When gold-197 Mössbauer spectra of Ta-Pd-Au compound TaPd2Au [Pmmm] is calculated with r²SCAN, the quadrupole splitting (Au) is 1.01 mm/s, the field gradient Vzz (Au) is 9.54 ×10²¹ V/m² and the field gradient's asymmetry (Au) is 0.01.
When iridium-193 Mössbauer spectra of Al2PtIrNi2Mn2 [P-4m2] is calculated with r²SCAN, the quadrupole splitting (Ir) is 0.10 mm/s, the field gradient Vzz (Ir) is 0.66 ×10²¹ V/m² and the field gradient's asymmetry (Ir) is 0.00.
We ran r²SCAN on gold-197 Mössbauer spectra of Sc-Ni-Au-Zn compound Sc4NiAu2Zn [R-3m] and found that its quadrupole splitting (Au) is 0.17 mm/s, its field gradient Vzz (Au) is 1.56 ×10²¹ V/m² and its field gradient's asymmetry (Au) is 0.00.
When gold-197 Mössbauer spectra of Ca-Au-Zn compound CaAuZn4 [Cmcm] is calculated with r²SCAN, the quadrupole splitting (Au) is -1.49 mm/s, the field gradient Vzz (Au) is -12.7 ×10²¹ V/m² and the field gradient's asymmetry (Au) is 0.84.
We ran r²SCAN on gold-197 Mössbauer spectra of Ca-Au-Zn compound CaAuZn5 [Pnma] and found that its quadrupole splitting (Au) is -1.10 mm/s, its field gradient Vzz (Au) is -10.3 ×10²¹ V/m² and its field gradient's asymmetry (Au) is 0.26.
When iridium-193 Mössbauer spectra of strontium nickel iridium arsenide (SrNiIrAs2) [I-4m2] is calculated with r²SCAN, the quadrupole splitting (Ir) is 0.49 mm/s, the field gradient Vzz (Ir) is 3.21 ×10²¹ V/m² and the field gradient's asymmetry (Ir) is 0.00.
We ran r²SCAN on iridium-193 Mössbauer spectra of Mg-Ir-Au compound Mg2IrAu [I4/mmm] and found that its quadrupole splitting (Ir) is 2.72 mm/s, its field gradient Vzz (Ir) is 17.7 ×10²¹ V/m² and its field gradient's asymmetry (Ir) is 0.00.
When the 197Au Mössbauer spectrum of AuTa2Se6 [C2/m] is calculated with r2SCAN+rVV10, the quadrupole splitting (Au) is 1.60 mm/s, the field gradient Vzz (Au) is 15.0 ×10²¹ V/m² and the field gradient's asymmetry (Au) is 0.21.
We ran r2SCAN+rVV10 on gold-197 Mössbauer spectra of gold scandium telluride (AuScTe2) [P2_1/c] and found that its quadrupole splitting (Au) is 2.34 mm/s, its field gradient Vzz (Au) is 20.9 ×10²¹ V/m² and its field gradient's asymmetry (Au) is 0.57.
We ran r2SCAN+rVV10 on gold-197 Mössbauer spectra of barium gold selenide (BaAuSe2) [P4mm] and found that its quadrupole splitting (Au) is 1.97 mm/s, its field gradient Vzz (Au) is 18.6 ×10²¹ V/m² and its field gradient's asymmetry (Au) is 0.00.
When the 197Au Mössbauer spectrum of BaAuAl2Sn [I4mm] is calculated with r²SCAN, the quadrupole splitting (Au) is 0.64 mm/s, the field gradient Vzz (Au) is 6.06 ×10²¹ V/m² and the field gradient's asymmetry (Au) is 0.00.
When iridium-193 Mössbauer spectra of Sr-Ir-Al compound SrIrAl11 [C2/m] is calculated with r²SCAN, the quadrupole splitting (Ir) is 0.38 mm/s, the field gradient Vzz (Ir) is 2.48 ×10²¹ V/m² and the field gradient's asymmetry (Ir) is 0.01.
When the 197Au Mössbauer spectrum of YAuS2 [Pnma] is calculated with r²SCAN, the quadrupole splitting (Au) is -5.32 mm/s, the field gradient Vzz (Au) is -50.0 ×10²¹ V/m² and the field gradient's asymmetry (Au) is 0.12.
We ran r²SCAN on iridium-193 Mössbauer spectra of Fe-Ni-Ir compound Fe2Ni6Ir [C2/m] and found that its quadrupole splitting (Ir) is 0.59 mm/s, its field gradient Vzz (Ir) is 3.30 ×10²¹ V/m² and its field gradient's asymmetry (Ir) is 0.99.
We ran r2SCAN+rVV10 on iridium-193 Mössbauer spectra of cesium rubidium iridium bromide (CsRb2IrBr6) [Pmmn] and found that its quadrupole splitting (Ir) is 0.17 mm/s, its field gradient Vzz (Ir) is 1.13 ×10²¹ V/m² and its field gradient's asymmetry (Ir) is 0.05.
We ran r2SCAN+rVV10 on gold-197 Mössbauer spectra of C6H10AuCl [P4_1] and found that its quadrupole splitting (Au) is -5.46 mm/s, its field gradient Vzz (Au) is -46.8 ×10²¹ V/m² and its field gradient's asymmetry (Au) is 0.79.
When the 197Au Mössbauer spectrum of PdPtAuB [R3m] is calculated with r²SCAN, the quadrupole splitting (Au) is -1.52 mm/s, the field gradient Vzz (Au) is -14.4 ×10²¹ V/m² and the field gradient's asymmetry (Au) is 0.00.
When gold-197 Mössbauer spectra of Cs-Na-Au compound Cs2NaAu2 [C2/c] is calculated with r²SCAN, the quadrupole splitting (Au) is -1.88 mm/s, the field gradient Vzz (Au) is -16.1 ×10²¹ V/m² and the field gradient's asymmetry (Au) is 0.79.
We ran r²SCAN on the 197Au Mössbauer spectrum of V2Pd3Au2 [P-1] and found that its quadrupole splitting (Au) is 0.53 mm/s, its field gradient Vzz (Au) is 4.51 ×10²¹ V/m² and its field gradient's asymmetry (Au) is 0.79.
When iridium-193 Mössbauer spectra of lanthanum iridium germanide (La2IrGe3) [Fmmm] is calculated with r²SCAN, the quadrupole splitting (Ir) is 5.20 mm/s, the field gradient Vzz (Ir) is 33.6 ×10²¹ V/m² and the field gradient's asymmetry (Ir) is 0.11.
When gold-197 Mössbauer spectra of Sc-Pt-Au compound Sc2Pt2Au [P4/mbm] is calculated with r²SCAN, the quadrupole splitting (Au) is 2.95 mm/s, the field gradient Vzz (Au) is 27.9 ×10²¹ V/m² and the field gradient's asymmetry (Au) is 0.00.
When iridium-193 Mössbauer spectra of Sr-Ir-Al compound SrIrAl [P4/nmm] is calculated with r²SCAN, the quadrupole splitting (Ir) is -0.37 mm/s, the field gradient Vzz (Ir) is -2.42 ×10²¹ V/m² and the field gradient's asymmetry (Ir) is 0.00.
We ran r²SCAN on iridium-193 Mössbauer spectra of Rh-Ir-Pt compound Rh4IrPt4 [I4/mmm] and found that its quadrupole splitting (Ir) is 0.12 mm/s, its field gradient Vzz (Ir) is 0.75 ×10²¹ V/m² and its field gradient's asymmetry (Ir) is 0.00.
We ran r²SCAN on gold-197 Mössbauer spectra of Mg-Zr-Au-In compound MgZrAuIn [Pmmm] and found that its quadrupole splitting (Au) is 1.52 mm/s, its field gradient Vzz (Au) is 13.4 ×10²¹ V/m² and its field gradient's asymmetry (Au) is 0.65.